Calculated properties

* a free-standing (111) film of 6 cation layers cut from polar orthorhombic (Pca21) ZrO2, polar axis c, with 1 × (OH⁻ added on the positive face and H⁺ added on the negative face), doped with 1 Si for Zr per 46 Å² cell, dopants in the outermost cation layer at the polarization's negative face: r2SCAN on r2SCAN+rVV10 geometries (remark: not checked against measurements; includes a lasting rearrangement of the host) reaction energy for Si doping from alpha-cristobalite, expelling monoclinic-phase ZrO₂ 0.787 eV per Si